First-principles data

With DFT-r2SCAN, we obtain for the (10-14)[1-210] symmetric tilt grain boundary in hcp Ru a shortest Ru–Ru interatomic distance of 2.36 Å.